DFT results

r2SCAN run on TaNb7(100) surface (space group I4/mmm), 9.2 Å film finished: density of states within about 0.2 eV of the Fermi level = 1.301 states/eV per atom
GAM run on Nb5Cu(110) surface (space group P4/mmm), 7.0 Å film finished: density of states within about 0.2 eV of the Fermi level = 1.277 states/eV per atom
optB86b-vdW run on Ag2FeCuAs2O8 (space group P-4) (remark: doubtful: it includes the strain energy of another functional's geometry) finished: energy of mixing from AgCuAsO4 and AgFeAsO4 in the I-4 structure = -5.685 meV/atom
SevenNet-0 (machine-learned potential) run on IrNi (space group I41/amd) finished: elastic constant C44 = 91.62 GPa, Poisson's ratio (Hill average) = 0.412, longitudinal speed of sound in a polycrystal = 4.612 km/s, transverse speed of sound in a polycrystal = 1.782 km/s, elastic Debye temperature = 257.9 K
r2SCAN run on Sc3RhCu2, (10-10)-oriented slab, about 8 Å thick ({211} on the underlying cubic axes), with Ni for the outermost Cu finished: work function = 3.31 eV
HSE06 run on Cu3Sc2InO6 (space group C2/m) finished: bulk modulus = 143 GPa
PBEsol run on FeCo2Al8(001) surface (space group Immm), 5.3 Å film (remark: not the ground state) finished: work function = 4.54 eV
AM05 run on MgZnAgF5 (space group Cmc21) (remark: doubtful: it includes the strain energy of another functional's geometry) finished: energy of mixing from Mg2AgF5 and Zn2AgF5 in the Cmcm structure = 0.106 meV/atom